With PET-OMat-S (machine-learned potential), we obtain for the WMo$_2$Co$_2$ (110) surface (space group No. 107) (film thickness 4.4 Å) a surface energy of 2.44 J/m².
With PET-MAD-S 1.6 (machine-learned potential), we obtain for Zr$_2$TaSiC$_4$ (space group No. 156) a lowest optical phonon at the zone centre (negative if imaginary) of 70.40 cm⁻¹.
With HSE06+D3, we obtain for a sheet of Sc2Se3 (space group P-3m1) (3 layers) a computed band gap of 2.21 eV. In the lab, bulk Sc2Se3 (Fddd) shows a band gap of 2.13 eV.
With DFT (PBEsol), we obtain for Ga4N3As (space group Cm) an energy of formation of -0.22 eV per atom.
Calculations on the $\mathrm{Tl_{Ge}}$ defect (site 1 of 3) in BaSi2-type barium digermanide (1 out of 32) with r2SCAN meta-GGA yield a lattice constant a of 9.138 Å, a lattice constant b of 6.869 Å, a lattice constant c of 11.77 Å, a mean distance from the doped site to its 3 nearest neighbours of 2.887 Å and a change in volume per atom of 0.486 %.
Calculations on the $\mathrm{Sb_{Si}}$ defect in calcium strontium orthosilicate (space group No. 11) (1 out of 4) with sX-LDA (remark: doubtful) yield a computed widest gap near the Fermi level of 1.988 eV.
Calculations on MgCu$_3$O$_4$ (space group No. 65) with DFT-LDA yield a net moment of 0.22 μB per atom.
With r2SCAN meta-GGA, we obtain for the (001) surface of MgIr2O6 (space group P42/mnm) (18.5 Å film) a surface energy of 2.41 J/m².